DFT results

Within DFT (r2SCAN), the (100) surface plane of BiSO (I4/mmm, No. 139) (5.9 Å thin film) is found to have a work function of 4.2 eV.